Simulation summary

With PBE0-D3(BJ)//ωB97X-D3(BJ), we obtain for the formation of SiHCl₂ and NH₃ from SiH₂Cl₂ and NH₂ via gas-phase abstraction (remark: the same calculation in ωB97M-V missed its lab check on activation energies) an activation enthalpy at 298 K (from separated reactants, doublet path) of -1.6 kJ/mol.
With r²SCAN+rVV10, we obtain for the band of the Si-H stretch of SiH bonded to three Si (the lower in wavenumber of 2 such; one mode per cell) at the reacting site after the step Si-H* + SiMe3(NMe2) → Si-SiMe3* + HNMe2 on (110) face of silicon with one hydrogen atom chemisorbed on each outermost atom (cell area 1.3 nm²) (remark: the product may have lower forms) a mean length of the stretching bonds of 1.491 Å and a Cartesian force constant between the bond's two atoms (along the bond) of 16.0 eV/Å².
With ωB97X-D3(BJ), we obtain for gaseous InOBr⁻ (doublet, anion of: bromooxoindium) a In-O distance of 1.947 Å, a In-Br distance of 2.670 Å and a Br-In-O angle of 119 degrees.
With PBEsol ΔSCF on HSE06 geometries, we obtain for the mean line of the regular Al atoms inside the amorphous Al2O3 in a stack of amorphous Al2O3 on amorphous InGaZn4O7 (remark: one small model of the interface) a core-level Al 2p binding energy (from the valence band maximum of amorphous InGaZn4O7, calibrated to one measured line) of 73.05 eV.
Calculations on B2 MgAg [Pm-3m] with r²SCAN + spin-orbit coupling (remark: not checked against measurements) yield a ballistic conductance per area (across the (001) plane) of 0.787 ×10¹⁵ S/m², a ballistic conductance per area (across the (110) plane) of 0.795 ×10¹⁵ S/m², a ballistic conductance per area (across the (111) plane) of 0.846 ×10¹⁵ S/m² and a ballistic conductance per area (mean over all planes) of 0.808 ×10¹⁵ S/m².
With LAK ΔSCF on r²SCAN geometries, we obtain for an O atom (neighbours Zn at 1.85 Å (which has 4 O), In at 2.13 Å (6 O), In at 2.19 Å (6 O); 3.82 Å from the defect) at an O vacancy (charge 0; the missing O was bonded to 4 In; nearest metals In at 1.7 Å, In at 2.2 Å, In at 2.3 Å, In at 2.6 Å and Zn at 3.1 Å) in a-In-Zn-O (cation ratio In:Zn = 1:1) (remark: not checked against measurements; a learned potential made the glass; includes a lasting rearrangement of the glass) a core-level O 1s binding-energy shift (relative to its element's mean in the defect-free film) of -0.52 eV.
Calculations on perovskite GdScO3 ((001) film at +1% biaxial strain, space group P21/m) with LDA (remark: not checked against measurements) yield a strain energy relative to the stress-free cell of 11.4 meV per formula unit and a mean in-plane stress (positive if tensile) of 3.0 GPa.
Calculations on a free-standing 0.67 nm thick (112) film of TaAs [I41md] (6 atomic layers, unlike faces with the top one Ta-terminated) with r2SCAN (remark: magnetic here, unlike the bulk, perhaps spuriously; functionals differ widely on its moments) yield a largest atomic magnetic moment of 0.47 μB, a lowest atomic magnetic moment (negative if opposed to the largest) of -0.45 μB and a net sum of the atomic magnetic moments (per 12-atom cell) of 0.10 μB.
Calculations on half-Heusler NiZnSb with PBEsol (remark: not checked against measurements) yield a product ρλ of resistivity and mean free path (constant mean free path) of 9.78 ×10⁻¹⁶ Ω m².
Calculations on the reaction N-H* + Ru(EtCp)2 → N-Ru(EtCp)* + EtCpH (Ru(EtCp)2 = bis(ethylcyclopentadienyl)ruthenium) at a full inhibitor layer of butanoic acid (bound by nPrCOOH + NH2* → C4H7O2* + NH3; 4.3 per nm²), less one molecule per cell, on a-Si₃N₄ slab terminated by NH₂ (4.3 nm⁻²) and NH (4.3 nm⁻²) (lateral cell area 1.16 nm², under 10 Pa of gas) with transition-state theory on HSE06-D3(BJ)//r²SCAN+rVV10 (remark: not checked against measurements; an unconfirmed saddle; its edge-sharing tetrahedra may be unusually reactive; one patch of a glass that a learned potential made; the slab has a lower form; with estimated vibrations) yield a Arrhenius activation energy of the reaction from the adsorbed state (250 °C) of 4.16 eV, a log10 of the rate constant of the reaction from the adsorbed state in s⁻¹ (250 °C) of -27.1, a log10 of the reverse rate constant in s⁻¹ (250 °C) of 1.3 and a log10 of the reaction probability per collision (250 °C) of -39.0.
With r2SCAN, we obtain for an O atom (bonded to 1 In, 1 Ga and 1 Zn; 3.94 Å from the defect) at an O vacancy holding one H (charge -1; as H on metal; the missing O was bonded to 3 In and 1 Ga; nearest metals In at 2.2 Å, In at 2.2 Å, Ga at 2.6 Å, In at 2.9 Å and In at 3.0 Å) in a-InGaZnO (In:Ga:Zn = 4:1:1) (remark: such values missed their lab check; a learned potential made the glass; metals trap two of the electrons, and in HSE06 such forms are almost never as stable as charge +1; includes a lasting rearrangement of the glass) a quadrupole coupling C_Q of ¹⁷O of 4.84 MHz and a field-gradient asymmetry η of 0.66.
With rev-vdW-DF2, we obtain for OH on O-precovered Rh(111) (9.9 O/nm²) (surface cell area 1.01 nm²) (remark: the layer rearranges into a higher form than its reference, and a lower one may exist; the search may have missed a lower arrangement of the layer) a shortest bond from adsorbate O to surface Rh of 2.09 Å and a O-H bond length within the adsorbate of 0.98 Å.
With HSE06, we obtain for phosphorus substituting for a threefold-coordinated silicon atom bonded to three nitrogen atoms close to the interface of SiO₂ on Si₃N₄ (in the amorphous Si₃N₄, 6.8 Å away from interface 1) (remark: one site in one model; this method missed its lab check) an isotropic P-31 hyperfine coupling of the atom with the most spin (charge state -1) of 177.2 MHz.
With HSE06-D3//r²SCAN+rVV10, we obtain for HF adsorbed on hydroxylated monoclinic HfO2(-111), with 2.3 terminal OH, 2.3 bridging OH and 2.3 H2O per nm² (coverage 0.76 per nm², intact) (remark: not checked against measurements; at best metastable, as a reacted form is lower in r2SCAN+rVV10) an adsorption energy (negative if bound) of -0.78 eV.
Calculations on cleavage of Al(C₂H₅)F₂* into AlF₂* and C₂H₅* on γ-TiAl(110) terminated by Al with r²SCAN+rVV10//rev-vdW-DF2 (remark: this method puts whole depositions too far uphill; the slab's lower magnetic state isn't used) yield a reaction energy (each species adsorbed separately) of 0.63 eV.
With RPBE ΔSCF on r²SCAN+rVV10 geometries, we obtain for an F atom (bonded to 3 Cu of the surface) of reacted GeF4 (split into F3Ge (on Cu) and F (on Cu)) on Cu(111) (clean surface) (θ = 1.14 nm⁻²) (remark: its lab check passed, but had no case like this; other products may be lower) a core-level F 1s binding energy (from the Fermi level, calibrated to one measured line) of 683.08 eV.